Ru2Al3 (I4/mmm), (001) surface, 21.5 Å film
functional: DFT (PBEsol)
remark: doubtful: it includes the strain energy of another functional's geometry
surface energy γ: 1.48 J m-2